| Compound | System | Theory | Remark | Core-level Hf 4f7/2 binding-energy shift (relative to the substrate's own line) [eV] |
|---|---|---|---|---|
| fluorinated m-HfO2(001) with 7.6 bridging F/nm² | surface Hf atom (bonded to 5 O and F, and to 2 F of the adsorbate; 1.4 Å below the adsorbate-free surface's top heavy atom) beside reacted F2 (split into 2 × F (on Hf)), coverage 0.95 per nm² | HSE06 ΔSCF on r2SCAN+rVV10 geometries | its lab check passed, but had no case like this; one of several forms of this termination; the surface is metastable, as it has a lower form; other products may be lower; less sure for a transition metal in a compound | 0.18 |